Computed values

reaction AlH2(Cp)* → AlH(Cp)* + H* on Al-terminated NiAl(100); optB88-vdW//rev-vdW-DF2 (remark: this method puts whole depositions too far uphill; an adsorbate's ring lies on the surface, and has nearly left its metal); ΔE_rxn (species adsorbed separately): -0.10 eV
glassy La2Si2O7, reaction Si-O + H2 → Si-H + H-O of one molecule with one Si-O bond, at one 1.63 Å bond picked as typical, with the attacked Si bonded to 4 O, and the leaving O to 1 Si and 2 La at angles of 103° and 134° to the bond; r²SCAN on r²SCAN+rVV10 geometries (remark: the same calculation in r2SCAN+rVV10 missed its lab check on reaction energies; a learned potential made the glass; other bonds change too; the search is unsure in glasses with a metal); reaction energy relative to the gas-phase molecule and the pristine glass (negative = exothermic): 2.24 eV
reaction Ir(MeCp)(cod)* + O* → Ir(MeCp)* + cyclo[CH(O)CH2CH2CHCHCH2CH2CH]* on Ir(100), cod: 1,5-cyclooctadiene; r²SCAN+rVV10//rev-vdW-DF2 (remark: this method puts whole depositions too far uphill); ΔE_rxn (species adsorbed separately): -3.48 eV
reaction Hf(N(CH3)2)3(NH3)* → Hf(N(CH3)2)3(NH2)* + H* on Hf/N-terminated HfN(100); RPBE//rev-vdW-DF2 (remark: this method puts whole depositions too far uphill); ΔE_rxn (species adsorbed separately): -2.11 eV
SiI3OCH(CH2N(CH3)2)(CH3)(ads) → dmap(ads) + SiI3(ads) on NiSi(010) with Ni/Si termination (axes b < a < c), dmap: 1-dimethylamino-2-propoxide; optB88-vdW//rev-vdW-DF2 (remark: not checked against measurements; the surface itself rearranges; an adsorbate has partly split); ΔE_rxn (species adsorbed separately): -1.51 eV
surface step SiH4* + I* → SiH3* + HI* on the Mo/Si-terminated (110) surface of tetragonal MoSi2; r²SCAN+rVV10//rev-vdW-DF2 (remark: not checked against measurements); ΔE_rxn (species adsorbed separately): 1.35 eV
AlH2(CH2CHCH2)(ads) → AlH2(ads) + CH2CHCH2(ads) on Ni2Al3(10-11) with Al termination; optB88-vdW//rev-vdW-DF2 (remark: this method puts whole depositions too far uphill); ΔE_rxn (species adsorbed separately): -0.44 eV
Si2H6* + F* -> SiH3SiH2* + HF* on Si/Ti-terminated C54 TiSi2 (131) (lattice parameters a < b < c); RPBE//rev-vdW-DF2 (remark: not checked against measurements; an adsorbate has partly split); ΔE_rxn (species adsorbed separately): 0.88 eV
amorphous SiO2 with 4.1 F per nm², etch step (*O)2SiF2 + CF2(g) → (*O)SiF2-CF2-*O (CF2 inserting into the Si-O back bond; once the site has reacted with 1 HF), at a site with one Si that starts bonded to F at 1.56, F at 1.57, O at 1.60 and O at 1.60 Å, whose 1.60 Å bond breaks, 1.45 nm² cell; HSE06-D3(BJ)//r²SCAN+rVV10 (remark: not checked against measurements; an adsorbed atom ends beneath the surface; one patch of a glass that a learned potential made; one site of one small amorphous model; the surface is metastable, as it has a lower form); relative energy of the product at the best site found (separated reactants as zero): -1.03 eV
H-terminated Si(100)-(2×1) (one H per dimer atom), etch step (*Si)2(*SiH)SiH + F2(g) → (*Si)2SiHF + *SiHF (F2 breaking the Si-Si dimer bond; doped with As; As in place of a subsurface Si, two bonds from the site), 1.18 nm² cell; RPBE//r²SCAN+rVV10 (remark: not checked against measurements; a state is metallic, and so sensitive to the k-mesh; for very heavy doping, and the dopant's effect is uncertain by about 0.1 eV); E(product) − E(separated reactants): -6.85 eV
conversion of surface-bound Zn(C2H5)2 and WO2Cl2 into surface-bound Zn(C2H5)2Cl and WO2Cl on W(110); optB88-vdW//rev-vdW-DF2 (remark: this method puts whole depositions too far uphill; a pose with a barely broken bond is lower; a bond is so stretched that an adsorbate may be little more than its pieces); ΔE_rxn (species adsorbed separately): 0.95 eV
glassy Nb2O5, reaction Nb-O + HCl → Nb-Cl + H-O of one molecule with one Nb-O bond, mean over 2 typical bonds; rev-vdW-DF2 on r²SCAN+rVV10 geometries (remark: the same calculation in r2SCAN+rVV10 missed its lab check on reaction energies; a learned potential made the glass; the search is unsure in glasses with a metal; many such bonds gave no path; at some sites the attacked bond doesn't fully break; at some sites it includes a lasting rearrangement of the glass); reaction energy relative to the gas-phase molecule and the pristine glass (negative = exothermic): 0.18 eV
RuAl(110) with 4.0 F per nm² on its terrace, etch step *RuF4 + *F → RuF5(g) (the Ru is an adatom, and takes F from the terrace), 1.00 nm² cell; RPBE//r²SCAN+rVV10 (remark: not checked against measurements; its electronic state is in doubt; r2SCAN+rVV10's magnetism here may be an artefact); E(adsorbed product, lowest form found) − E(reactant state): 1.32 eV
dissociation of adsorbed CH3CH2I into adsorbed CH2CH2I and H on CH2CHCH2-precovered Rh(111) (3.0 CH2CHCH2 per nm²), 1.01 nm² cell; r²SCAN+rVV10//rev-vdW-DF2 (remark: not checked against measurements; the layer rearranges into a higher form than its reference, and a lower one may exist; an adsorbed state may be short-lived; the slab's lower magnetic state isn't used); ΔE_rxn (species adsorbed separately): 0.17 eV
the reaction Ti(CH3)2* → Ti(CH2)(CH3)* + H* on Si/Ti-terminated Ti5Si3(0001); r²SCAN+rVV10//rev-vdW-DF2 (remark: this method puts whole depositions too far uphill; run without spin, with rev-vdW-DF2's change with spin added; the program warned about an electronic state); ΔE_rxn (species adsorbed separately): -0.94 eV
the reaction CH3CHCH2* → CH2CHCH2* + H* on Ni-terminated δ-Ni2Si(100) (axes b < a < c) precovered with 13.4 Si per nm², 1.05 nm² cell; RPBE//rev-vdW-DF2 (remark: not checked against measurements; the surface itself rearranges); ΔE_rxn (species adsorbed separately): 0.04 eV